Computed values

Crystal & Symmetry & Case & Method & Remark & Result \\
\hline
Nb₄STe₇ & P3m1 & - & r2SCAN+D3(BJ) & doubtful: the cells may differ in a second way, such as a distortion that only some of them made, so their differences needn't come from the stated change & lattice constant c 6.476 Å \\
titanium(IV) sulfide & I4₁/amd & titanium-site strontium (Sr_Ti), 1 in 8 & r2SCAN meta-GGA & - & lattice constant c 10.38 Å; average of the 6 shortest interatomic distances from the doping site 2.902 Å; per-atom volume change ΔV/V0 10.12 % \\
AlBaSi₂Zn & I4̄m2 & silicon-site cobalt (Co_Si), 25% Co & r2SCAN meta-GGA & doubtful & lattice constant c 10.56 Å \\
CsCuNa₂O₂ & Fmmm & - & HSE06 hybrid DFT & doubtful: two programs disagree under PBEsol & lattice constant c 10.19 Å \\
KNa7O4 & P3m1 & - & DFT (PBEsol) & doubtful & lattice constant c 4.926 Å \\
MnHgC4N4Se4 & I-4 & Si substituting for C, 1 in 8 & DFT (PBEsol) & - & lattice constant c 4.623 Å; average distance from the dopant site to its nearest neighbor 1.595 Å; per-atom volume change ΔV/V0 0.193 % \\
Pt3Au12Ag & P4/mmm & Ga substituting for Au (site 4 of 5), 1 in 24 & r2SCAN meta-GGA & - & lattice constant c 16.39 Å; average of the 12 shortest interatomic distances from the doping site 2.834 Å; per-atom volume change ΔV/V0 -0.241 % \\
HfN₄Ti₂Zr & R3̄m & nitrogen-site oxygen (O_N) (next to 3 Hf and 3 Ti), 25% O & r2SCAN meta-GGA & doubtful & lattice constant c 30.52 Å \\